First-principles data

At the r²SCAN+rVV10 level, the reaction [C8H11O2Si]* + Ru(tmm)(CO)3 → [C8H11O2Si]Ru(tmm)(CO)2* + CO (Ru(tmm)(CO)3 = tricarbonyl(trimethylenemethane)ruthenium) at a full inhibitor layer of trimethoxy(phenyl)silane (bound by SiPh(OMe)3 + H* → SiC8H11O2* + CH4O; 2.1 per nm²), less one molecule per cell, on amorphous SiO₂ with 4.1×10¹⁴ OH/cm² (1.45 nm² cell) (remark: an unconfirmed saddle; one patch of a glass that a learned potential made; the reference layer relaxed to a lower form; the slab has a lower form) shows a d(Ru–O) of the reacting pair at the TS of 2.78 Å and a d(Ru–C) of the reacting pair at the TS of 2.79 Å.
At the r²SCAN+rVV10 level, the reaction [C5H13O2Si]* + Ru(tmm)(CO)3 → [C5H13O2Si]Ru(tmm)(CO)2* + CO (Ru(tmm)(CO)3 = tricarbonyl(trimethylenemethane)ruthenium) at a full inhibitor layer of trimethoxy(propyl)silane (bound by Si(nPr)(OMe)3 + H* → SiC5H13O2* + CH4O; 1.6 per nm²), less one molecule per cell, on amorphous Ta2O5 with 4.7 OH per nm² (1.27 nm² cell) (remark: an unconfirmed saddle; one patch of a glass that a learned potential made; the slab has a lower form) shows a d(Ru–O) of the reacting pair at the TS of 2.70 Å and a d(Ru–C) of the reacting pair at the TS of 2.70 Å.